Computed values

formula & symmetry & lab value & method & formation energy [eV/atom] \\
\hline
PuBi2 & #63 & PuBi2 (phase not stated): formation enthalpy = -126 kJ/mol (298 K) & r²SCAN+rVV10 & -0.56 \\